Computed values

Hf2Ge (space group I4/mcm), Pb substituting for Ge, 1 in 8; vdW-DF3-opt1; DOS within ~0.4 eV of E_F: 0.465 states/eV per atom
Ba3Hg10In (space group C2/m, no. 12); r2SCAN+SOC; DOS within ~0.4 eV of E_F: 0.478 states/eV per atom
Ta4V5WC5 (space group P3m1); HSEsol; DOS within ~0.4 eV of E_F: 0.292 states/eV per atom
NiCuAl3 (space group R3m, no. 160), neutral Cu(Ni), 35-atom simulation cell; r2SCAN+rVV10; DOS within ~0.4 eV of E_F: 0.331 states/eV per atom
hexagonal ZrO (space group P-62m); r2SCAN+SOC; DOS within ~0.4 eV of E_F: 0.054 states/eV per atom
Pd3Pt2NiGe3 (space group Pm, no. 6), Zn(Pt) (4-fold site), substituted fraction x = 1/8; optB88-vdW; DOS within ~0.4 eV of E_F: 0.219 states/eV per atom
Ta2Se (space group P4/nmm, no. 129), Re(Ta) (14-fold site), substituted fraction x = 1/16; HSE06+D3(BJ); DOS within ~0.4 eV of E_F: 0.462 states/eV per atom
Ca5Cu2In (space group Fmmm), Zn substituting for In, 1 in 4; r²SCAN; DOS within ~0.4 eV of E_F: 0.625 states/eV per atom
Nb2Mo3 (space group R-3m); r²SCAN; DOS within ~0.4 eV of E_F: 0.543 states/eV per atom
Hf4PtSe6Te4 (space group P3m1, no. 156), neutral v(Hf) (site 4 of 4), 45-atom simulation cell; r2SCAN+D3(BJ); DOS within ~0.4 eV of E_F: 0.150 states/eV per atom
MgCu2O3 (space group Pmmn, no. 59), Sb(Mg), substituted fraction x = 1/8; GGA-PBEsol; DOS within ~0.4 eV of E_F: 0.418 states/eV per atom
Y2IrRh (space group Fm-3m); r2SCAN+SOC; DOS within ~0.4 eV of E_F: 0.372 states/eV per atom
La2Pd4GeAs3 (space group C222, no. 21), P(As) (5-fold site), substituted fraction x = 1/9; r²SCAN; DOS within ~0.4 eV of E_F: 0.406 states/eV per atom
Pd3Au4Cu (space group C2/m, no. 12), neutral v(Pd) (next to 8 Au and 4 Pd), 32-atom simulation cell; r2SCAN+SOC (remark: doubtful: the average over energy may be far from the value at the Fermi level itself, and can even change the other way); DOS within ~0.4 eV of E_F: 0.445 states/eV per atom
Ca3MgAg2 (space group P4/mmm), neutral Ca vacancy (8-fold site), 24-atom cell; vdW-DF2; DOS within ~0.4 eV of E_F: 0.747 states/eV per atom
Rh2Ga2Ge (space group P-3m1, no. 164), neutral Rh(Ge), 30-atom simulation cell; HSE; DOS within ~0.4 eV of E_F: 0.380 states/eV per atom
SrCo2Ga2 (space group I4/mmm, no. 139), neutral v(Ga), 25-atom simulation cell; HSE03; DOS within ~0.4 eV of E_F: 0.376 states/eV per atom; spin polarisation near the Fermi level: 1.86 %; net magnetic moment of the simulation cell (spin only): 15.22 μ_B; maximum site-projected spin moment: 1.884 μ_B
G-phase Ti6Ni7Al16, neutral Ni(Al) (12-fold site), 29-atom simulation cell; r2SCAN+rVV10; DOS within ~0.4 eV of E_F: 0.432 states/eV per atom
WNi6Ga (space group P4/mmm, no. 123); GGA-PBEsol; DOS within ~0.4 eV of E_F: 0.729 states/eV per atom
SrPd2ZnGa (space group I-4m2), neutral Sr vacancy, 25-atom cell; r²SCAN; DOS within ~0.4 eV of E_F: 0.400 states/eV per atom
La2PtPdP2 (space group P-6m2, no. 187), neutral Ar(i), 24-atom simulation cell; r²SCAN; DOS within ~0.4 eV of E_F: 0.295 states/eV per atom
Ti3Mn8Al (space group P3m1, no. 156), Zr(Ti) (next to 3 Al, 12 Mn and 1 Ti), substituted fraction x = 1/9; r2SCAN+SOC; DOS within ~0.4 eV of E_F: 1.053 states/eV per atom
Mn2Ge (space group P63/mmc, no. 194); BEEF-vdW; DOS within ~0.4 eV of E_F: 0.920 states/eV per atom; spin polarisation near the Fermi level: -12.64 %; maximum site-projected spin moment: 2.334 μ_B
Ti5Al11 (space group Pmm2, no. 25); LDA; DOS within ~0.4 eV of E_F: 0.707 states/eV per atom